Simulation summary

Within GGA-PBEsol, SrCd$_{2}$PbTeSe$_{3}$ (#6) is found to have a frequency of the lowest Γ-point optical mode (negative values denote imaginary frequencies) of 32.21 cm^-1, an average ε$_{∞}$ of 8.376 and an isotropically averaged refractive index n(λ → ∞) of 2.894.